Calculated properties

Calculations on gaseous Ir(EtCp)(CO) (name: carbonyl(ethylcyclopentadienyl)iridium) with ωB97X-D3(BJ) (remark: a ground state's spin is unsure) yield a ZPE of 4.072 eV.
Calculations on tin at the silicon position (SnSi) in MoSi$_2$ (I4/mmm) (element-rich limits at μ$_i$ = μ$_i$(pure element) or where a vacancy formation energy reaches zero, other compounds neglected) with optB86b-vdW on r2SCAN geometries (remark: not checked against measurements; may not be converged with the cell's size) yield a solution energy of Sn under Mo-rich conditions, relative to bulk Sn of 1.26 eV and a solution energy of Sn under Si-rich conditions, relative to bulk Sn of 1.95 eV.